[r2SCAN meta-GGA] AlNiTi2 in I4/mmm, no. 139: wavelength (dip in reflectance) = 600 nm, reflectance (dip in reflectance) = 48 %
[r2SCAN meta-GGA] BaCuNiSi in P-6m2, no. 187: wavelength (dip in reflectance) = 410 nm, reflectance (dip in reflectance) = 29 %
[r2SCAN meta-GGA] BInNb2 in P63/mmc, no. 194: wavelength (dip in reflectance) = 520 nm, reflectance (dip in reflectance) = 44 %
[r2SCAN+U] O8Pa3Pu in Pm-3m, no. 221: wavelength (dip in reflectance) = 510 nm, reflectance (dip in reflectance) = 10 %